With HSE06, we obtain for the V_Si(H)_4 defect near the interface of a SiO2 overlayer on Si-strained Si0.75Ge0.25(001) (d_int = 3.5 Å (in Si0.75Ge0.25, from interface #1)) (remark: one site in one model) a total spin magnetization in charge state 0 of 0.00 μB. Calculations on an O vacancy with 2 N in place of 2 O beside it near the interface of amorphous HfO2 on amorphous SiO2 (within non-crystalline HfO2, 0.3 Å from interface no. 1) with HSE06 (remark: one site in one model) yield a total spin magnetization in charge state 0 of 0.00 μB. Calculations on N on Si's site with added H near the interface of pseudomorphic Si0.75Ge0.25 on Si(001) (d_int = 7.9 Å (in Si0.75Ge0.25, from interface #1)) with HSE06 (remark: one site in one model; the passivant doesn't stay bonded at the defect) yield a total spin magnetization in charge state 0 of 0.00 μB. Calculations on a Ge dangling bond (backed by three Ge) with added NH2 near the interface of GeO2 on Ge(001) (0.8 Å into the Ge from interface 1) with HSE06 (remark: one site in one model) yield a total spin magnetization in charge state 0 of 0.00 μB. With HSE06, we obtain for substitutional Si on the C site near the interface of SiO2 on the polar faces of 4H-SiC, model 3 (C-terminated (000-1) 4H-SiC/SiO2 interface 2, site 5.8 Å from it on the 4H-SiC side, bonded to 4 Si) (remark: one site in one model) a total spin magnetization in charge state +1 of 1 μB, a nearest-neighbour distance of the Si atom (Si–Si), q = +1 of 2.158 angstrom, a q_IAO(Si), charge state +1 of -0.10 e and a largest atomic Hirshfeld spin population, on Si, charge state +1 of 0.23 μB. Calculations on an O vacancy near the interface of amorphous Al2O3 on monolayer MoS2 (2.6 Å into the amorphous Al2O3 from interface 2, at a site bonded to 3 Al) with HSE06+D3(BJ) (remark: one site in one model) yield a total spin magnetization in charge state +2 of 0.00 μB and a closest Al–Al distance across the vacancy at charge +2 of 3.01 angstrom. With HSE06, we obtain for F-decorated O vacancy near the interface of amorphous La2O3 on amorphous SiO2 (within non-crystalline SiO2, 0.3 Å from interface no. 1) (remark: one site in one model; its depth differs with its charge) a total spin magnetization in charge state -1 of 0.00 μB, a shortest interatomic distance from the F atom to a bonded neighbour, La, charge state -1 of 2.392 angstrom and a q_IAO(F), charge state -1 of -0.47 e. Calculations on interstitial H near the interfaces of HfO2 on an interfacial SiO2 layer on Si(001) (2.8 Å into the a-SiO2 layer from interface 3, its second interface with HfO2, bonds to 1 O when charged +1, to 1 Si when charged -1) with HSE06 (remark: one site in one model; its rebonding leaves an atom further out short of a bond) yield a total spin magnetization in charge state -1 of 0.00 μB, a shortest interatomic distance from the H atom to a bonded neighbour, Si, charge state -1 of 1.451 angstrom and a q_IAO(H), charge state -1 of -0.14 e.